Calculated properties

When interstitial Zr in monoclinic ZrO2 in P21/c (charge -1, spin 1/2, about C1 symmetry, nucleus: Zr with 7 O at 2.10 to 2.36 Å and 1 Zr at 2.63 Å, 5.11 Å from the atom with the most spin) is calculated with r²SCAN on HSE06 geometries, the net spin on the atom (in its Voronoi cell) is 0.119 electrons.

We ran r²SCAN+rVV10 on the reaction RuO4 → RuO3* + O* at a full inhibitor layer of ethanol (bound by EtOH → C2H5O* + ½ H2; 5.7 per nm²), less one molecule per cell, on bare Ru(0001) (1.57 nm² cell) (remark: an unconfirmed saddle; other bonds change too; the inhibitors move aside, over an unknown barrier) and found that its Bader charge of the reacting O atom at the transition state is -0.94 e.

When wurtzite Al0.67Sc0.33N with Gd on 4.17% of the cation sites (stress-free, one quasi-random Al30Sc16Gd2N48 cell, single domain) is calculated with DFT (LDA) (remark: not checked against measurements), the elastic constant C11 is 295 GPa, the elastic constant C12 is 158 GPa, the elastic constant C13 is 139 GPa, the elastic constant C33 is 178 GPa and the elastic constant C44 is 99 GPa.

When a perovskite SrTiO3/SrZrO3 (110) superlattice (1 and 1 cation planes in turn, stress-free, space group P21, pseudocubic axes a ≤ b, single domain at 0 K and fixed strain) is calculated with r²SCAN+rVV10 with PBEsol's Born charges and ε∞ (remark: this method missed its lab check; the cell is polar, so this may be a frozen ferroelectric's response; omits the quantum motion that keeps real SrTiO3 non-polar), the mean static permittivity is 42.9, the static permittivity normal to the layers is 58.3, the static permittivity along a is 52.8, the static permittivity along b is 49.9 and the static permittivity along c is 26.1.

We ran RPBE ΔSCF on r²SCAN+rVV10 geometries on a surface Si atom (bonded to 3 Co and 2 Si, and to O of the adsorbate; 0.1 Å above the adsorbate-free surface's top heavy atom) beside intact adsorbed hexafluoroacetylacetone (enol) on pristine CoSi2(111) terminated by a complete Si–Co–Si triple layer (θ = 0.91 nm⁻²) (remark: its lab check passed, but had no case like this) and found that its core-level Si 2p3/2 binding energy (from the Fermi level, calibrated to one measured line) is 99.85 eV and its core-level Si 2p3/2 binding-energy shift (relative to the substrate's own line) is 0.35 eV.

When Ti(CH3CH(CH3)OH)(CH3CH(CH3)O)3(NH2) adsorbed on N/Ti-terminated TiN(100) is calculated with optB88-vdW//rev-vdW-DF2 (remark: the same calculation in rev-vdW-DF2 missed its lab check), the formation energy (against Ti(s), CH4(g), H2O(g), NH3(g) and H2(g)) is -0.46 eV.

When the reaction MoCl5 → MoCl4* + Cl* at a full inhibitor layer of butanethiol (bound by BuSH → C4H9S* + H*; 0.8 per nm²) on bare amorphous HfO2 surface (lateral cell area: 1.19 nm²) is calculated with rev-vdW-DF2//r²SCAN+rVV10 (remark: not checked against measurements; one patch of a glass that a learned potential made), the reaction energy (from the separated reactants to the adsorbed products) is -2.55 eV.

We ran hybrid DFT (HSE06) on the germanium–cobalt complex (Ge_Si–Co_i) in silicon-I (charge +1, spin 1, about C2v symmetry, nucleus: Si with 4 Si at 2.35 to 2.39 Å and 1 Co at 2.42 Å, 2.42 Å from the atom with the most spin, mean of 2 alike) (remark: the isotropic part lacks core polarization) and found that its principal ²⁹Si hyperfine value (smallest in size) is -3.95 MHz, its principal ²⁹Si hyperfine value (middle in size) is -7.14 MHz and its principal ²⁹Si hyperfine value (largest in size) is -7.23 MHz.

When the 180° domain wall on the (11-20) plane in wurtzite SiC (armchair IDB, +4% biaxial strain in the c-plane) is calculated with r²SCAN+rVV10 (remark: not checked against measurements), the wall energy is 443.7 mJ/m², the barrier for the whole wall to move one step is 502.4 mJ/m², the field that removes the barrier for the whole wall to move at 0 K is 33 MV/cm and the change in polarization across the wall is 353.5 μC/cm².

We ran r²SCAN+rVV10 on initially bare rutile TiO2(110), after adsorbing 1.7 HBr per nm² (1.15 nm² cell) (remark: from a provisional projection; sensitive to the slab's thickness) and found that its mean ICOHP of the intact back bonds to Ti before the modification (surface O bonded to 1 H of the added atoms) is -6.06 eV and its mean ICOHP of the intact back bonds to Ti after the modification (surface O bonded to 1 H of the added atoms) is -3.73 eV.

When a Ga atom (bonded to 5 O; 2.74 Å from the defect) at an O vacancy holding one H (charge -1; as H on metal; the missing O was bonded to 1 In and 2 Ga; nearest metals Ga at 1.6 Å, Ga at 2.2 Å, In at 2.5 Å, Ga at 2.7 Å and Ga at 3.5 Å) in non-crystalline In–Ga–Zn oxide with [In]:[Ga]:[Zn] = 2:3:1 is calculated with DFT (r2SCAN) (remark: not checked against measurements; a learned potential made the glass; it may ionize in a larger cell; metals trap two of the electrons, and in HSE06 such forms are almost never as stable as charge +1; without the cell's charged background, about 0.2 eV higher per unit of positive charge; with the core hole its sign may differ), the initial-state Ga 1s binding-energy shift (relative to its element's mean in the defect-free film) is -0.39 eV and the initial-state Ga 1s binding-energy shift (relative to the same atom without the defect) is -0.41 eV.

When Li2RhIn in F-43m is calculated with RPBE + Boltzmann transport with electron-phonon scattering (remark: the same calculation in r2SCAN missed its lab check), the phonon-limited resistivity at 295 K is 8.89 μΩ cm and the electron mean free path at 295 K, as ρλ over the phonon-limited resistivity is 12.6 nm.

We ran hybrid DFT (HSE06) on monoclinic (P21/c) HfO2 with In on 18.8% of the cation sites and compensating vacancies on 4.69% of the O sites (stress-free, one quasi-random Hf26In6O61 cell) (remark: not checked against measurements) and found that its shortest edge of the pseudocubic cell is 5.169 Å, its middle edge of the pseudocubic cell is 5.169 Å and its longest edge of the pseudocubic cell is 5.317 Å.

When single Li atom on S-deficient freestanding monolayer 1H-WS2, one S atom removed from the top surface (transition state for permeation through the layer) is calculated with r²SCAN+rVV10 (remark: the path crosses beside the opening), the deformation energy of the sheet is 2.72 eV.

We ran scalar-relativistic r²SCAN on the P–Pb pair (neutral atoms, isolated) (lowest-energy spin-unrestricted solution found) and found that its net number of unpaired spins (0.7 Å apart) is 1, its net number of unpaired spins (0.8 Å apart) is 1, its net number of unpaired spins (0.9 Å apart) is 1, its net number of unpaired spins (1 Å apart) is 1, its net number of unpaired spins (1.1 Å apart) is 1 and its net number of unpaired spins (1.2 Å apart) is 1.

When the gas-phase dissociative ionization e⁻ + WO2Me2 → W(O)Me2 + O⁺ + 2 e⁻ is calculated with PBE0-D3(BJ)//ωB97X-D3(BJ) (remark: not checked against measurements; a ground state's spin is unsure), the thermochemical threshold energy at 0 K is 21.36 eV.